Calculated properties

polar orthorhombic (Pca2_1) HfO$_2$, Y on 6.25% of cation sites, Ti on 3.12% of cation sites, compensating O vacancies on 1.56% of O sites, unstressed, disorder represented by a single Hf$_{29}$Y$_2$TiO$_{63}$ quasirandom cell
functional: r²SCAN
remark: not checked against measurements
Hill-averaged bulk modulus: 211 GPa
G$_H$: 106 GPa

rearranged form of α-cristobalite SiO2(101) with NH2, after replacing 0.6 NH2 per nm² by Cl, reaction NH2(surface) + HCl(g) → Cl(surface) + NH3(g), 1.63 nm² surface cell
functional: RPBE//r2SCAN+rVV10
remark: not checked against measurements; the surface is metastable, as it has a lower form
cumulative average reaction energy up to this coverage, starting from zero: -0.31 eV

substitutional S on the Al site at the RuAl(110)/Ti(0001) coincidence interface, 1 solute per 1.26 nm², 10:18 surface unit cell match, twist angle 5.3°, Ti strain -2.2% and -4.2%
functional: r²SCAN
remark: this method missed its lab check; an idealized interface, with no sites tried inside the Ti; the conductor would break within itself first
Rice-Wang embrittlement energy per solute atom, signed negative for embrittlers and positive for cohesion enhancers, solute ending up on the Ti fracture surface: -1.40 eV
change in work of separation per unit area (solute on the Ti fracture surface): -0.18 J m⁻²

an adlayer of CHC on Ni/Si-terminated NiSi(010) (axes b < a < c), 1.16 nm² cell
functional: optB88-vdW//rev-vdW-DF2
remark: not checked against measurements; the surface itself rearranges; at best metastable in rev-vdW-DF2; may be far too high, as forms that rebuild the surface were set aside
mean energy of formation per adsorbate from CH$_4$(g) and H$_2$(g) at 12.1 per nm²: 3.97 eV

an O vacancy in amorphous In-Ga-Zn oxide (In:Ga:Zn = 2:1:2), 161-atom sample no. 7, Fermi level at the conduction band minimum, against ½O2
functional: HSE06
remark: a learned potential made the glass; not checked against measurements; corrected for the glass's own relaxation
formation energy at the most stable site in charge state +2: 1.95 eV

Si-O bond breaking by NH$_3$(aq) in SiO$_2$ modeled as a Si(OH)$_2$F-OSi(OH)$_3$ cluster, explicit solvation by 3 further H2O, 1 mol dm⁻³ etchant, by an associative mechanism
functional: LC-ωPBE-D3(BJ)/SMD//B3LYP-D4
remark: this method missed its lab check
G(INT3, adduct) − G(separated reactants) at 25 °C: 74.1 kJ/mol
ΔG(isolated reactants → Si–O cleavage TS4) at 25 °C: 82.7 kJ/mol
product-complex free energy at 25 °C, referenced to the free reactants: 24.0 kJ/mol

dissociative ionization of gaseous SiBr$_2$I into SiBr$_2$ + I⁺ + 2 e⁻ by electron impact
functional: r2SCAN-D4//ωB97X-D3(BJ)
remark: not checked against measurements
thermochemical onset at 0 K: 12.11 eV

reaction Ru(EtCp)(dmpd)* + O* → Ru(cyclo[C(CHCH3)CHCHCHCH])(dmpd)* + OH* on Ru(10-11), dmpd: 2,4-dimethylpentadienyl
functional: rev-vdW-DF2
remark: this method missed its lab check
ΔE‡ from the separately adsorbed reactants: 1.54 eV

regular Si-O bond near the interface of SiO2 on the polar faces of 4H-SiC, 0.1 Å into the amorphous SiO2 from interface 1, the Si face, (0001), of 4H-SiC against SiO2, total charge 0, reaction: Si-O + H2 → Si-H + H-O
functional: HSE06
remark: one path at one site in one model; not checked against measurements
energy of the transition state relative to the final state: 0.78 eV

polar orthorhombic (Pca21) HfO2 with Sr on 3.12% of the cation sites and compensating vacancies on 1.56% of the O sites, clamped to the polar phase's (111) plane at -1% biaxial strain, in its own lowest orientation, one quasi-random Hf31SrO63 cell
functional: r²SCAN
remark: not checked against measurements
min(a$_{pc}$, b$_{pc}$, c$_{pc}$): 5.017 Å
b$_{pc}$ (a$_{pc}$ ≤ b$_{pc}$ ≤ c$_{pc}$): 5.066 Å
longest pseudocubic lattice constant: 5.235 Å

gas-phase dissociative electron attachment e⁻ + AcOtBu → OtBu⁻ + CH3CO, parent molecule: tert-butyl acetate
functional: ωB97M-V//ωB97X-D3(BJ)
remark: not checked against measurements
thermochemical onset at 0 K: 2.42 eV

AlN(0001), with OH on three in four of the top Al atoms and H2O on the rest, Hf atom (in Cl3Hf; bonded to 3 Cl, and to 3 O of the surface) of reacted HfCl4 (split into Cl3Hf (on O) and Cl (with no bond to the surface)), coverage 1.00 per nm²
functional: PBEsol ΔSCF on r2SCAN+rVV10 geometries
remark: not checked against measurements; the slab has an unscreened polarization field; the surface is metastable, as it has a lower form; other products may be lower; less sure for a transition metal in a compound
Hf 4f7/2 core-level shift with respect to Hf bound to 4 Cl atoms in gaseous HfCl$_4$: -2.38 eV

perovskite-phase CaTiO$_3$ with 1 gallium substituted for titanium and 1 hydrogen interstitial for every 8 formula units, minimum-energy configuration among those sampled, fully optimized, P1 symmetry, a ≤ b ≤ c in pseudocubic notation
functional: LDA
remark: the same calculation in r2SCAN+rVV10 missed its lab check; the cell is polar, so this may be a frozen ferroelectric's response
wavenumber of the soft transverse optical phonon polarised along a: 129 1/cm
soft-mode wavenumber along b: 129 1/cm
c-axis soft-mode frequency: 97 1/cm
soft-mode share of the a-axis lattice permittivity: 0.17
fraction of the b-axis ionic permittivity due to the soft mode: 0.15
proportion of the ionic dielectric response along c arising from the soft phonon: 0.16

the reaction Me-amd* → CH3NC(CH3)NCH2* + H* on Al/Ni-terminated NiAl(110), Me-amd: N,N'-dimethylacetamidinate
functional: RPBE//rev-vdW-DF2
intrinsic activation energy of the surface step, from the adsorbed reactant: 1.40 eV

otherwise bare Si$_{0.75}$Ge$_{0.25}$(001)-2×1 surface, biaxially strained by −1.0% to match the in-plane lattice of Si, reaction H* + H* → H2(g) (recombinative desorption) at neighbouring atoms of two dimers in one row (Ge-H and Ge-H), 2.36 nm² surface cell
functional: rev-vdW-DF2//r2SCAN+rVV10
remark: r2SCAN+rVV10 missed its lab check on barriers; one random arrangement of the alloy
activation barrier: 1.21 eV
reverse activation energy from the adsorbed products: 0.60 eV

gas-phase dissociative ionization e⁻ + Sn(vinyl) → Sn + C2H3⁺ + 2 e⁻
functional: r2SCAN-D4//ωB97X-D3(BJ)
remark: not checked against measurements; an atom's spin-orbit lowering may be too small
thermochemical onset at 0 K: 11.26 eV